First-principles data

| Compound | Method | Valence offset (film less substrate) [eV] | Conduction offset (film less substrate) [eV] |
|---|---|---|---|
| orthorhombic LaYO3(110) grown on 6H SiC(0001)B | r²SCAN+rVV10 with HSE06 band edges | -2.61 | 0.830 |
| tetragonal CuAlS2(110) grown on kesterite Cu2ZnSnS4(100) | r²SCAN+rVV10 with HSE06 band edges | -0.263 | 1.54 |
| cubic InP(110) grown on tetragonal AgGaSe2(101) | r²SCAN+rVV10 with HSE06 band edges | 0.0215 | 0.0148 |
| tetragonal InGaAs2(100) [zincblende (110)] grown on tetragonal CdGeAs2(101), fit 2 | r²SCAN+rVV10 with HSE06 band edges | -0.224 | -0.118 |
| cubic RbF(100) grown on cubic BaO(100) | r²SCAN+rVV10 with HSE06 band edges | -3.90 | 0.616 |
| cubic Li3Sb(100) grown on cubic BeSe(100), fit 2 | r²SCAN+rVV10 with HSE06 band edges | 1.60 | -0.709 |
| Fm-3m BaF2(110) on I41/amd HfSiO4(100) | r²SCAN+rVV10 with HSE06 band edges | -1.39 | 0.157 |
| Pm-3m KMgF3(110) on P-4m2 Ga2AsP(100) [zincblende (110)], fit 2 | r²SCAN+rVV10 with HSE06 band edges | -6.60 | 1.44 |